Calculated properties

compound	space group	case	method	surface energy [J/m2]
Mn₃Ni₂Zn (101)	C2/m	-	DFT-r2SCAN	1.82
NbH	R-3m	(0001) surface	r2SCAN+D4	1.81
Mo₂TcGe (111)	P4₂/mmc	-	DFT-PBEsol	2.67
Ta₇Mo₂Ga₃ (110)	P4₂/mmc	-	DFT-r2SCAN	2.27